Task: estimate the DFT (PBEsol) result for tetragonal IrTi2Ge2 in P4/mnc, No. 128 (remark: without LO-TO splitting).
Answer: top zone-centre optical mode 339 1/cm

Task: estimate the PET-OMAD-S (machine-learned potential) result for trigonal BaSbAs in P3m1, No. 156 (remark: doubtful; without LO-TO splitting).
Answer: top zone-centre optical mode 108 1/cm

Task: estimate the DFT (PBEsol) result for orthorhombic AlGa2PtLa in Imm2, No. 44 (remark: without LO-TO splitting).
Answer: top zone-centre optical mode 327 1/cm

Task: estimate the MACE-MPA-0 (machine-learned potential) result for Sr2NiGe in R3m (remark: without LO-TO splitting).
Answer: top zone-centre optical mode 181 1/cm

Q: What does DFT (PBEsol) give for orthorhombic Zn3CdMgTe5 in Imm2, No. 44 (remark: without LO-TO splitting)?
A: The top zone-centre optical mode is 288 1/cm.

Q: What does MACE-MPA-0 (machine-learned potential) give for tetragonal IrMg2Si2 in P4/mbm, No. 127 (remark: without LO-TO splitting)?
A: The top zone-centre optical mode is 395 1/cm.

Q: What does EAM (force field) give for cubic MoW2Ta in F-43m, No. 216 (remark: without LO-TO splitting)?
A: The top zone-centre optical mode is 225 1/cm.

Task: estimate the SevenNet-l3i5 (machine-learned potential) result for Ti3TaSn2 in P-3m1 (remark: without LO-TO splitting).
Answer: top zone-centre optical mode 263 1/cm

Q: What does DFT (PBEsol) give for rhombohedral CoRh3Ru3 in R3m, No. 160 (remark: without LO-TO splitting)?
A: The top zone-centre optical mode is 273 1/cm.

Q: What does DFT (PBEsol) give for orthorhombic Ga2Mg5Ca in Immm, No. 71 (remark: without LO-TO splitting)?
A: The top zone-centre optical mode is 279 1/cm.

Task: estimate the MACE-MPA-0 (machine-learned potential) result for cubic Fe2HfGe in Fm-3m, No. 225 (remark: without LO-TO splitting).
Answer: top zone-centre optical mode 229 1/cm

Q: What does DFT (PBEsol) give for tetragonal Al3CuAg3 in I4mm, No. 107 (remark: without LO-TO splitting)?
A: The top zone-centre optical mode is 265 1/cm.